Within HSEsol, the (0001) facet of rhombohedral Zn6InGa8 in No. 148 (9.4 Å film) is found to have a calculated band gap of 0.00 eV.

The Se_S defect (next to 4 Sc) in tetragonal Sc5AgS8 in No. 119 (1 in 16) was studied in DD-PBE0, where its calculated widest gap near the Fermi level equals 2.437 eV and its calculated gap between filled and empty levels equals 2.437 eV.

Sr3Mn2O7 in I4/mmm was studied in PBEsol+DMFT (remark: not the ground state), where its largest lasting moment of a d shell in the paramagnet equals 2.933 μB and its largest instantaneous moment of a d shell equals 3.139 μB.

Within DFT (r2SCAN), tetragonal MnNiCu2 in No. 123 is found to have a density of states within about 0.4 eV of the Fermi level of 0.300 states/eV per atom, a spin polarisation near the Fermi level of -7.87 % and a largest spin moment on one atom of 3.925 μB.

Within DFT (r2SCAN), trigonal Rb2MgFeH6 in No. 164 is found to have a formation energy of -0.29 eV/atom.

Within hybrid DFT (HSE06), Cu2CdSnS4 in Fmm2 is found to have a volume of 21.5 Å³/atom.

The neutral V_Se defect in CsCl-type PuSe (32-atom cell) was studied in DFT (PBEsol), where its density of states within about 0.4 eV of the Fermi level equals 2.369 states/eV per atom, its spin polarisation near the Fermi level equals 92.07 %, its net spin moment of the cell equals 96.82 μB and its largest spin moment on one atom equals 5.313 μB.

Within PBEsol+SOC, the Au_Ti defect in hexagonal Ti2ZnN in No. 194 (25% Au) is found to have a density of states within about 0.4 eV of the Fermi level of 0.386 states/eV per atom.